Formula	Case	Method	Remark	Harmonic normal-mode frequency [cm⁻¹]	Harmonic wavenumber after deuteration (H → D) [cm⁻¹]
(101) surface of α-cristobalite SiO<sub>2</sub> with 4.9 Q³ silanols/nm²	band of the Si-O stretch of OH bonded to Si (mixed with the bend of OH bonded to Si; motion of the slab's own bonds; the lower in wavenumber of 2 such; one mode per cell) at the reacting site after the step O-HfCl3* + iPrOH → O-HfCl2(OiPr)* + HCl (earlier: HfCl4 binds at O-H and loses Cl as HCl), 1.6 nm² cell	r2SCAN+rVV10	such values missed their lab check in r2SCAN+rVV10; the product may have lower forms	930	938